Within r2SCAN, for one domain at 0 K, AlN in Pmn21 is found to have an unsigned longitudinal piezoelectric modulus d in the c direction of 2.5 pC/N. Within r2SCAN, for one domain at 0 K, orthorhombic ordered Cd₀.₅Zn₀.₅O in Pmn2₁, No. 31 is found to have an unsigned longitudinal piezoelectric modulus d in the c direction of 54.3 pC/N. Within r2SCAN, for one domain at 0 K, orthorhombic GaSrAsTe in Cmc2₁, No. 36 is found to have an unsigned longitudinal piezoelectric modulus d in the c direction of 15.3 pC/N. BaSeO3 in R3m was studied in r2SCAN, for one domain at 0 K, where its unsigned longitudinal piezoelectric modulus d in the c direction equals 111.9 pC/N. Within r2SCAN, for one domain at 0 K, ScAlO3 in R3c is found to have an unsigned longitudinal piezoelectric modulus d in the c direction of 10.1 pC/N. LiCaMgAlS4 in Pc was studied in PBEsol, for one domain at 0 K, where its unsigned longitudinal piezoelectric modulus d in the c direction equals 94.1 pC/N. orthorhombic Al₃MgGeN₅ in Pmn2₁, No. 31 was studied in r2SCAN, for one domain at 0 K, where its unsigned longitudinal piezoelectric modulus d in the c direction equals 5.1 pC/N. Within r2SCAN, for one domain at 0 K, LiHoMgWN4 in Pc is found to have an unsigned longitudinal piezoelectric modulus d in the c direction of 152.5 pC/N. Mg3Al3N5 in R3m was studied in r2SCAN, for one domain at 0 K, where its unsigned longitudinal piezoelectric modulus d in the c direction equals 3.6 pC/N. monoclinic ScFeBi₂O₆ in Pc, No. 7 was studied in r2SCAN+U, for one domain at 0 K, where its unsigned longitudinal piezoelectric modulus d in the c direction equals 96.7 pC/N. wurtzite MnS was studied in r2SCAN+rVV10, for one domain at 0 K, where its unsigned longitudinal piezoelectric modulus d in the c direction equals 6.6 pC/N. Be2Ga2O5 in Ima2 was studied in r2SCAN, for one domain at 0 K, where its unsigned longitudinal piezoelectric modulus d in the c direction equals 1.9 pC/N.